Q: What does r²SCAN+rVV10 give for CCa2Mn2Si2 [I4/mmm, #139]?
A: The absolute value of the nuclear quadrupole coupling constant of manganese is 52.0 MHz, the highest zero-field quadrupole resonance frequency of the Mn nuclei is 15.3 MHz, the electric field gradient Vzz at Si is 0.67 ×10²¹ V/m², the silicon electric field gradient (EFG) asymmetry parameter is 0.00, the electric field gradient Vzz at C is 1.95 ×10²¹ V/m² and the carbon electric field gradient (EFG) asymmetry parameter is 0.00.

Task: estimate the r2SCAN meta-GGA result for Al7GaLa2 [P-4m2, #115].
Answer: density of states at the Fermi level 0.46 per eV per atom

Q: What does HSE06 hybrid DFT give for Au2BaBiSb [P21/m, #11]?
A: The calculated energy gap including spin-orbit interaction is 0.00 eV.

Task: estimate the r2SCAN meta-GGA result for Ca5Ge6Pd6 [Im-3m, #229].
Answer: real part of the dielectric function at 633 nm 8.4 and imaginary permittivity ε″ at 633 nm 14